Simulation summary

We ran r2SCAN+rVV10 on niningerite (MgS) and found that its magnetization M is 0.00 Bohr magnetons per atom.
When KTl2InCl4 in Imm2 is calculated with an optimally tuned hybrid (PBE-based, with a spin-orbit correction), the calculated difference between the minimum direct gap and the fundamental gap with the optimally tuned hybrid functional is 0.02 eV.
When CsZnVO4 in Pna21 is calculated with r2SCAN meta-GGA, the magnetization M is 0.00 Bohr magnetons per atom.
We ran r2SCAN meta-GGA on SmRh2B2C in P4/mmm (remark: 4f moments left out) and found that its magnetization M is 0.00 Bohr magnetons per atom.